r²SCAN predicts that the F_Cu + N_i defect complex in Cu (space group #225) (supercell size: 108 sites) (remark: not checked against measurements; only an order of magnitude, with no vibrational entropy) has a log₁₀ Keq for the pairing reaction X + Y ⇌ XY at 100 °C (dilute limit, concentrations normalized per host atom) of 4.5 and a log₁₀ Keq for the pairing reaction X + Y ⇌ XY at 400 °C (dilute limit, concentrations normalized per host atom) of 2.7.